{"compound": "Ag3KS2Se2Zr", "space_group": "Cmm2", "system": "+1% biaxial strain in the (001) plane", "method": "DFT-HSE06", "average electron effective mass [m_0]": 0.33}
{"compound": "GeFBr", "space_group": "P21/m", "method": "rVV10", "average electron effective mass [m_0]": 0.33}